First-principles data

* Zn4HfSrSb4 (P2/m, No. 10), In_Zn defect (7-fold site), 25% In: GGA-PBE electronic density of states near the Fermi level (within about 0.4 eV) 0.386 states/eV per atom
* B33 NiZr: LDA (remark: doubtful: the average over energy may be far from the value at the Fermi level itself, and can even change the other way) electronic density of states near the Fermi level (within about 0.4 eV) 0.814 states/eV per atom
* double perovskite OsLiBa2O6, Bi_Os defect, 1 in 4: revPBE (remark: doubtful) electronic density of states near the Fermi level (within about 0.4 eV) 0.164 states/eV per atom
* TaZrC2 (P-3m1, No. 164), zirconium-site vanadium (site 2 of 2), 1 in 9: GGA-PBEsol electronic density of states near the Fermi level (within about 0.4 eV) 0.286 states/eV per atom
* GaAuO2 (P63/mmc, No. 194), Zn_Ga defect, 25% Zn: PW91 electronic density of states near the Fermi level (within about 0.4 eV) 0.255 states/eV per atom
* body-centered tetragonal tin (I4/mmm, No. 139), Pb_Sn defect, 12.5% Pb: GGA-PBEsol electronic density of states near the Fermi level (within about 0.4 eV) 0.549 states/eV per atom
* dyscrasite (Ag3Sb) (Pmm2, No. 25), neutral Vac_Ag defect (site 1 of 3), 32-atom cell: GGA-PBE electronic density of states near the Fermi level (within about 0.4 eV) 0.318 states/eV per atom
* Al2Li3Pd3 (Pmm2, No. 25): optB86b-vdW electronic density of states near the Fermi level (within about 0.4 eV) 0.401 states/eV per atom
* lanthanum dodecaboride (LaB12) (Fm-3m, No. 225): rSCAN electronic density of states near the Fermi level (within about 0.4 eV) 0.081 states/eV per atom
* Ti4Hf2C3N3 (P1, No. 1), neutral Ti_Hf defect (next to 4 C and 2 N), 24-atom cell: GGA-PBEsol electronic density of states near the Fermi level (within about 0.4 eV) 0.306 states/eV per atom
* bcc tantalum, Sc_Ta defect, 1 in 32: r²SCAN electronic density of states near the Fermi level (within about 0.4 eV) 1.308 states/eV per atom
* MgZn2-type Mg2Ba: r²SCAN electronic density of states near the Fermi level (within about 0.4 eV) 0.773 states/eV per atom
* CrB-type calcium monosilicide, neutral N_i defect, 32-atom cell: MS2 electronic density of states near the Fermi level (within about 0.4 eV) 0.296 states/eV per atom
* Ni3FeB4 (Pm, No. 6), Mo_Fe defect, 1 in 4: GGA-PBEsol electronic density of states near the Fermi level (within about 0.4 eV) 0.408 states/eV per atom, spin polarization P close to the Fermi level -5.08 %, cell spin magnetic moment 1.562 μ_B, largest local magnetic moment (spin contribution) 0.715 μ_B
* HfZrN2 (P4/mmm), C substituting for N (next to 2 Hf and 4 Zr), under +1% of biaxial strain in the (001) plane, 1 in 16: r²SCAN electronic density of states near the Fermi level (within about 0.4 eV) 0.295 states/eV per atom
* WTaS4 (P-6m2, No. 187), neutral Vac_S defect (next to 3 Ta), 24-atom cell: vdW-DF (remark: doubtful) electronic density of states near the Fermi level (within about 0.4 eV) 0.244 states/eV per atom
* AlAg4 (R-3m, No. 166), In_Ag defect (next to 9 Ag and 3 Al), 3.57% In: LDA electronic density of states near the Fermi level (within about 0.4 eV) 0.295 states/eV per atom
* Ta2BP (R-3m), neutral O interstitial, 28-atom cell: r2SCAN+D3(BJ) electronic density of states near the Fermi level (within about 0.4 eV) 0.329 states/eV per atom
* NiAs-type TiAs (P63/mmc), (11-20) surface, 7.2 Å film: GGA-PBEsol electronic density of states near the Fermi level (within about 0.4 eV) 0.758 states/eV per atom
* germanium carbide (GeC) (C2, No. 5), Ga_Ge defect (site 1 of 3), 1 in 15: GGA-PBE electronic density of states near the Fermi level (within about 0.4 eV) 0.260 states/eV per atom
* HfTi2N3 (I4/mmm): r²SCAN electronic density of states near the Fermi level (within about 0.4 eV) 0.378 states/eV per atom
* TiSeS (P-3m1), neutral Ti vacancy (next to 6 Se), 24-atom cell: PBE+D3(BJ) electronic density of states near the Fermi level (within about 0.4 eV) 0.461 states/eV per atom
* Si4GeC3 (P-43m, No. 215): PBE+D3(BJ) electronic density of states near the Fermi level (within about 0.4 eV) 0.122 states/eV per atom
* CaF2-type nickel disilicide, Bi_Si defect, 12.5% Bi: LAK electronic density of states near the Fermi level (within about 0.4 eV) 0.340 states/eV per atom
* Hf2SSe2Te (P3m1, No. 156), Sb_Te defect, 1 in 4: r2SCAN+D3(BJ)-ATM electronic density of states near the Fermi level (within about 0.4 eV) 0.168 states/eV per atom
* Hg2MgN2 (P-3m1, No. 164), neutral Vac_N defect, 35-atom cell: r²SCAN electronic density of states near the Fermi level (within about 0.4 eV) 0.336 states/eV per atom
* Ga4N2PAs (P3m1, No. 156), Cd_Ga defect (next to 4 N), 25% Cd: optB86b-vdW electronic density of states near the Fermi level (within about 0.4 eV) 0.240 states/eV per atom
* CoInO3 (P63/mmc, No. 194), Mg_Co defect, 1 in 6: GGA-PBE electronic density of states near the Fermi level (within about 0.4 eV) 0.556 states/eV per atom, spin polarization P close to the Fermi level -63.92 %, largest local magnetic moment (spin contribution) 1.483 μ_B
* Ge2SiC (Cm, No. 8), Ga_Ge defect (next to 3 C and 1 Ge), 25% Ga: GGA-PBE electronic density of states near the Fermi level (within about 0.4 eV) 0.133 states/eV per atom
* Tl2CrMnCl6 (P4/mmm): GGA-PBEsol electronic density of states near the Fermi level (within about 0.4 eV) 0.119 states/eV per atom, spin polarization P close to the Fermi level 64.19 %, largest local magnetic moment (spin contribution) 4.340 μ_B
* nickel(II) sulfide (NiS) (P-3m1, No. 164), neutral Vac_S defect, 36-atom cell: GGA-PBEsol electronic density of states near the Fermi level (within about 0.4 eV) 0.746 states/eV per atom
* Cu2Ni2N (P4/mmm, No. 123), Al_Cu defect, 25% Al: GGA-PBEsol electronic density of states near the Fermi level (within about 0.4 eV) 0.487 states/eV per atom